{"compound": "Pb3Bi2F12", "space_group": "P1", "method": "DFT-r2SCAN", "closest Bi–F contact distance [Å]": 2.12, "closest Pb–F contact distance [Å]": 2.44}
{"compound": "MgSe", "space_group": "Pmmn", "method": "r²SCAN+rVV10", "closest Mg–Se contact distance [Å]": 2.55}
{"compound": "YCuGa3", "space_group": "I4mm", "method": "DFT-r2SCAN", "closest Cu–Ga contact distance [Å]": 2.33, "closest Y–Ga contact distance [Å]": 3.05}
{"compound": "KZn2Ge2", "space_group": "I4/mmm", "method": "DFT-r2SCAN", "Ge–Ge nearest-neighbor distance [Å]": 2.54, "closest Zn–Ge contact distance [Å]": 2.60, "closest K–Ge contact distance [Å]": 3.34}